Simulation summary

We ran r2SCAN on HSE06 geometries on C on O's site next to Nb on Zr's site in monoclinic ZrO2 in P21/c (charge 0, spin 1/2, on the O site with 4 Zr at a mean 2.21 Å, about C1 symmetry, nucleus: Zr with 6 O at 2.04 to 2.32 Å and 1 C at 2.27 Å, 2.27 Å from the atom with the most spin) (remark: hardly checked against measurements for such a metal; this charge is never the stable one; the isotropic part lacks core polarization; in a test radical the isotropic part was over 25% off the all-electron value) and found that its axial ⁹¹Zr hyperfine coupling b (A∥ = a + 2b) is -5.37 MHz.